HSE06 run on Ba24W7TeO48 (Fm-3m, cubic) finished: formation energy = -2.58 eV atom⁻¹
r²SCAN run on PbZr2O2 (lead zirconium oxide) (I4/mmm, tetragonal) finished: formation energy = -2.29 eV atom⁻¹
r²SCAN run on PuAgIn (P-6m2) finished: formation energy = -0.34 eV atom⁻¹
r2SCAN+rVV10 run on In2SbS (P4/mmm, tetragonal) finished: formation energy = -0.35 eV atom⁻¹
r2SCAN+rVV10 run on Pd4AuIn intermetallic (P4/mmm, tetragonal) finished: formation energy = -0.36 eV atom⁻¹
GGA-PBEsol run on Ba15MnHf16O48 (I4mm) finished: formation energy = -3.36 eV atom⁻¹
r2SCANh run on Li16Ta15SbO48 (Cm, monoclinic) finished: formation energy = -2.77 eV atom⁻¹
r²SCAN run on MnCo2Ga4 intermetallic (P4/mmm, tetragonal) finished: formation energy = -0.19 eV atom⁻¹
r2SCAN+rVV10 run on IrNb9Se20 (iridium niobium selenide) (P-1, triclinic) finished: formation energy = -0.89 eV atom⁻¹
r²SCAN run on Na3CaMnN3 (sodium calcium manganese nitride) (C2/m, monoclinic) finished: formation energy = -0.44 eV atom⁻¹
r2SCAN+rVV10 run on YInO3 (yttrium indium oxide) (Pnma, orthorhombic) finished: formation energy = -2.88 eV atom⁻¹
HSE06 run on Bi8In3Nb4SbO28 (P2/m), no spin finished: formation energy = -1.70 eV atom⁻¹
r²SCAN run on Y3AsTe2 (I4/mmm) finished: formation energy = -1.66 eV atom⁻¹
r2SCAN+rVV10 run on SrEr2Se4 (strontium erbium selenide) (Pnma, orthorhombic) finished: formation energy = -2.28 eV atom⁻¹
r²SCAN run on YTi5N4 (yttrium titanium nitride) (C2/m, monoclinic) finished: formation energy = -1.49 eV atom⁻¹
r2SCANh run on Y17Bi6ScO36 (yttrium bismuth scandium oxide) (P1, triclinic) finished: formation energy = -3.14 eV atom⁻¹
r²SCAN run on HfNb3Al2C2 (hafnium niobium aluminum carbide) (P3m1, trigonal) finished: formation energy = -0.64 eV atom⁻¹
r²SCAN run on UFe3B2 (uranium iron boride) (P6/mmm, hexagonal) finished: formation energy = -0.24 eV atom⁻¹
r²SCAN run on LiPd2Sn intermetallic (Fm-3m, cubic) finished: formation energy = -0.64 eV atom⁻¹
r2SCAN+U run on Y16Mo15SbO48 (P-1, triclinic) finished: formation energy = -2.92 eV atom⁻¹
r²SCAN run on AgIr7N16 (silver iridium nitride) (P1, triclinic) finished: formation energy = 0.44 eV atom⁻¹
r²SCAN run on Fe6Ga2B (iron gallium boride) (P-62m, hexagonal) finished: formation energy = -0.14 eV atom⁻¹
r2SCAN+rVV10 run on stannite CuZn2GaSe4 (I-42m, tetragonal) finished: formation energy = -0.69 eV atom⁻¹
r²SCAN run on LiPt7 intermetallic (Fm-3m, cubic) finished: formation energy = -0.27 eV atom⁻¹